bare, unpassivated (10-10) GaN, Cl atom (bonded to Zr, and to Ga of the surface; one of 4 alike) of intact adsorbed ZrCl4, surface concentration Γ = 1.01 nm⁻²
functional: r²SCAN on r²SCAN+rVV10 geometries
ground-state partial charge on Cl from Bader analysis: -0.65 e
final-state Bader charge of Cl, including the core-hole charge: 0.03 e
screening electrons gained by the adsorbate with the core hole (Bader count, which overstates charge transfer): 0.28
initial-state ΔBE(Cl 2p3/2) range across like atoms (max − min): 0.16 eV

added Ge atom in a-Si4O5N2, charge state q = 0, lowest-energy site per supercell, averaged over supercells
functional: r²SCAN+rVV10 on r²SCAN geometries
remark: not checked against measurements; a learned potential made the glass
solution energy with respect to elemental bulk Ge: 1.19 eV
solution energy relative to a free Ge atom: -2.87 eV

the gas-phase ion-pair formation e⁻ + WO2(NEt2)2 → WO2(NEt2)⁻ + NEt2⁺ (rearranged) + e⁻
functional: ωB97M-V//ωB97X-D3(BJ)
remark: not checked against measurements
thermodynamic threshold (T = 0 K): 7.13 eV

hydroxylated bixbyite Y2O3(111), with 3.1 bridging OH per nm², etch step *Y + *OH + HCl(g) + H2O(g) → *Y-Cl + H2O(g) + H2O(g) (HCl turning OH into H2O, with H2O as the proton's relay), simulation cell with a 1.94 nm² cross-section parallel to the surface
functional: r²SCAN+rVV10
O–Y separation at the saddle point (longest of 3 bonds broken in the reaction): 3.70 Å
lower bound on the imaginary-mode wavenumber of the transition state: 529 cm-1

reaction AlClI* → AlI* + Cl* on Al-terminated D023-ZrAl3(110)
functional: r²SCAN+rVV10//rev-vdW-DF2
remark: this method puts whole depositions too far uphill
reaction energy E_rxn, non-interacting separate adsorbates: 0.07 eV

TiN [Fm-3m, no. 225], Sb diffusing by the vacancy mechanism, substituting for Ti, as a complex with a vacant Ti site
functional: optB86b-vdW on r²SCAN geometries
remark: not checked against measurements; activation energies built on it missed their lab check
3D migration barrier: 3.74 eV
maximum saddle-point energy of the dopant-moving jumps, with the lowest dopant–vacancy pair as zero: 2.51 eV

organosilicate glass (SiCOH) with CH2 as a quarter of its bridges (modelled as Si32C16O48H32), reaction Si-O + H2S → Si-SH + H-O of one molecule with one Si-O bond, mean over 3 typical bonds
functional: rev-vdW-DF2 on r²SCAN+rVV10 geometries
remark: barely checked against measurements; the glass is a bond-switching model; probably about 0.2 eV too low, to judge by coupled cluster on molecules; at some sites the attacked bond doesn't fully break
TS energy (relative to the isolated molecule and bare glass): 2.11 eV
reaction barrier measured from the molecule's most stable state beside the bond: 2.33 eV

alpha-Al2O3 [R-3c, no. 167], nearest-neighbor N_O–Cu_i pair, charge +3, spin 3/2, about C1 symmetry, nucleus: Cu with 5 O at 1.91 to 1.98 Å, 1 N at 1.93 Å and 1 Al at 2.28 Å, part of the defect, 1.93 Å from the atom with the most spin
functional: hybrid DFT (HSE06)
remark: transition-metal guests' couplings missed their lab check; much of the isotropic part may be the PAW potential's error; the orbital term is left out, and may be large
copper-63 isotropic hyperfine parameter: -193 MHz

Co [P63/mmc], cleavage through a sheet of La on Co sites in the (0001) plane, 4.78 La per nm² or 1 per 4 primitive cells of the plane, neutral cell, cut between atomic planes 1.98 Å apart
functional: DFT-PBEsol
cohesive stress at a rigid separation of 2.2 Å: 5.40 GPa

PdSi [Pnma], free-standing 1.21 nm thick (010) film, 7 atomic layers
functional: RPBE on rescaled r²SCAN geometries
N(E_F): 0.370 states/(eV atom)

scission of a ring bond in cyclo[CCCHCHCHCH]*, yielding CCHCHCHCHC*, on Pt(111)
functional: harmonic transition-state theory on rev-vdW-DF2
remark: this method missed its lab check on barriers
log10 of the forward rate constant in s⁻¹ at 200 °C: -0.2
log10 of the forward rate constant in s⁻¹ at 300 °C: 2.1
log10 of the forward rate constant in s⁻¹ at 400 °C: 3.8
log10 of the reverse rate constant in s⁻¹ at 300 °C: 1.0

β-Ga2O3 [C2/m, no. 12], nearest-neighbor Fe_Ga–S_O pair, charge 0, spin 5/2, on the O site with 3 Ga at a mean 1.91 Å and the Ga site with 6 O at a mean 2.00 Å, about C1 symmetry, nucleus: Fe with 5 O at 1.94 to 2.15 Å and 1 S at 2.31 Å, part of the defect and with the most spin
functional: PBEsol on HSE06 geometries
net spin within the atom's Voronoi cell: 3.980 electrons